First-principles data

## Ti3Ni4Ga2 (P-3m1, no. 164), (11-20) facet
the study of adsorption in HSE06+D4 (starting from r2SCAN's structures) results
adsorption energy of O by HSE06+D4: -2.94 eV
adsorption energy of N by HSE06+D4: -2.51 eV
adsorption energy of N less that of O by HSE06+D4: 0.43 eV